Calculated properties

Task: estimate the r2SCAN with HSE06 band edges result for As on Se's site in LiGeSe2 (P-1) (site 2i at 0.29 0.78 0.4) (remark: further charges may be stable).
Answer: number of singly occupied orbitals in the 0 charge state 1 and number of singly occupied orbitals in the -1 charge state 0.00

Task: estimate the r2SCAN+rVV10 with HSE06 band edges result for a Zn-on-Te antisite in tetragonal ordered Mg₀.₅Zn₀.₅Te (I-42d, #122).
Answer: number of singly occupied orbitals in the +2 charge state 0.00, number of singly occupied orbitals in the +1 charge state 1, number of singly occupied orbitals in the 0 charge state 0.00, number of singly occupied orbitals in the -1 charge state 1 and number of singly occupied orbitals in the -2 charge state 0.00

Q: What does r2SCAN with HSE06 band edges give for a vacancy on the Y sublattice in monoclinic yttrium oxyfluoride (YOF) (P2₁/c, #14)?
A: The number of singly occupied orbitals in the -2 charge state is 1 and the number of singly occupied orbitals in the -3 charge state is 0.00.

Task: estimate the r2SCAN with HSE06 band edges result for interstitial Si in HP2-silicon disulfide (P2₁/c, #14).
Answer: number of singly occupied orbitals in the +4 charge state 0.00, number of singly occupied orbitals in the +2 charge state 0.00, number of singly occupied orbitals in the 0 charge state 0.00, number of singly occupied orbitals in the -1 charge state 1 and number of singly occupied orbitals in the -2 charge state 0.00

Task: estimate the r2SCAN with HSE06 band edges result for Mg on Sc's site in CsScMo2O8 (P-3m1) (remark: further charges may be stable).
Answer: number of singly occupied orbitals in the 0 charge state 1 and number of singly occupied orbitals in the -1 charge state 0.00

Q: What does r2SCAN+rVV10 with HSE06 band edges give for Mg at the In position in monoclinic In₂MoO₄(TeO₃)₂ (P2₁/c, #14) (site multiplicity 4, Wyckoff letter e, coordinates 0.18 0.74 0.13)?
A: The number of singly occupied orbitals in the 0 charge state is 1 and the number of singly occupied orbitals in the -1 charge state is 0.00.

Task: estimate the r2SCAN+rVV10 with HSE06 band edges result for Zn vacancy in MgCdZn2Se4 (I-42m) (remark: further charges may be stable).
Answer: number of singly occupied orbitals in the +2 charge state 0.00, number of singly occupied orbitals in the 0 charge state 0.00, number of singly occupied orbitals in the -1 charge state 1 and number of singly occupied orbitals in the -2 charge state 0.00

Q: What does r2SCAN with HSE06 band edges give for a vacancy on the Si sublattice in reidite (zirconium silicate) (remark: further charges may be stable)?
A: The number of singly occupied orbitals in the +3 charge state is 3, the number of singly occupied orbitals in the +2 charge state is 2, the number of singly occupied orbitals in the +1 charge state is 1, the number of singly occupied orbitals in the -1 charge state is 1 and the number of singly occupied orbitals in the -4 charge state is 0.00.

Q: What does r2SCAN+rVV10 with HSE06 band edges give for a vacancy on the Se sublattice in rock salt calcium selenide (remark: further charges may be stable)?
A: The number of singly occupied orbitals in the +2 charge state is 0.00, the number of singly occupied orbitals in the +1 charge state is 1 and the number of singly occupied orbitals in the 0 charge state is 0.00.

Q: What does r2SCAN+rVV10 with HSE06 band edges give for N on Se's site in CuAlSnSe4 (I-4) (remark: further charges may be stable)?
A: The number of singly occupied orbitals in the 0 charge state is 1 and the number of singly occupied orbitals in the -1 charge state is 0.00.

Q: What does r2SCAN+rVV10 with HSE06 band edges give for C at the As position in hexagonal ordered LiBaSb₀.₅As₀.₅ (P-6m2, #187)?
A: The number of singly occupied orbitals in the +2 charge state is 1, the number of singly occupied orbitals in the 0 charge state is 1 and the number of singly occupied orbitals in the -1 charge state is 0.00.

Task: estimate the r2SCAN with HSE06 band edges result for Al at the Ge position in ilmenite-type magnesium metagermanate (R-3, #148) (remark: further charges may be stable).
Answer: number of singly occupied orbitals in the 0 charge state 1 and number of singly occupied orbitals in the -1 charge state 0.00